compound; symmetry; case; theory; remark; formation energy [eV]
tetragonal NbMoCr₂C₂ (niobium molybdenum chromium carbide); P4mm, tetragonal; neutral vacancy on the Cr sublattice (V_{Cr}) (site 2 of 2), 24-site supercell, all Δμ = 0 relative to the elemental phases; r²SCAN; -; 2.1
tetragonal Ca-Au-Ga compound Ca₂AuGa; P4/mmm, tetragonal; neutral Au antisite on the Ca site (Au_{Ca}), 32-site supercell, all Δμ = 0 relative to the elemental phases; GGA-PBEsol; -; 0.4
monoclinic CsCaMnCl₆ (cesium calcium manganese chloride); C2, monoclinic; neutral native Cs interstitial (Csᵢ), 27-site supercell, all Δμ = 0 relative to the elemental phases; GGA-PBEsol; -; -2.7
MgZr3Ni8; Cm; neutral Mg-on-Zr antisite (next to 1 Mg, 12 Ni and 3 Zr), 36-atom cell, from the pure elements; r²SCAN; -; 0.8
orthorhombic ordered Ga₀.₁₂₅Al₀.₈₇₅N; Fmm2, orthorhombic; neutral vacancy on the Al sublattice (V_{Al}) (site 3 of 4), 48-site supercell, all Δμ = 0 relative to the elemental phases; MACE-MPA-0 (machine-learned potential); -; 6.8
triclinic Sr-Pd-Ga compound Sr₃PdGa₃; P-1, triclinic; neutral vacancy on the Sr sublattice (V_{Sr}) (next to 5 Ga and 3 Pd), 28-site supercell, all Δμ = 0 relative to the elemental phases; r²SCAN; -; 2.2
tetragonal Mg-Mo-Pd compound Mg₂MoPd₉; P4/mmm, tetragonal; neutral vacancy on the Pd sublattice (V_{Pd}) (site 3 of 4), 48-site supercell, all Δμ = 0 relative to the elemental phases; HSE; doubtful: it includes the strain energy of another functional's geometry; 1.6
monoclinic TaNb₂C₃ (tantalum niobium carbide); C2/m, monoclinic; neutral vacancy on the Nb sublattice (V_{Nb}) (site 1 of 3), 36-site supercell, all Δμ = 0 relative to the elemental phases; r2SCAN+SOC; -; 4.1
trigonal LiCaGaF₆ (lithium calcium gallium fluoride); P312, trigonal; neutral vacancy on the F sublattice (V_{F}), 27-site supercell, all Δμ = 0 relative to the elemental phases; SevenNet-0 (machine-learned potential); -; 5.2
Cd5Zn3Se8; Cm; neutral Zn vacancy (site 2 of 3), 32-atom cell, from the pure elements; GGA-PBEsol; -; 3.1
CsRbAgSb; P21/m; neutral Cs vacancy, 32-atom cell, from the pure elements; PBEsol+D3(BJ); doubtful: it includes the strain energy of another functional's geometry; 2.0
Sr2Cu4AsSb3; P-4m2; neutral Sr vacancy, 30-atom cell, from the pure elements; HSE; doubtful: it includes the strain energy of another functional's geometry; 3.8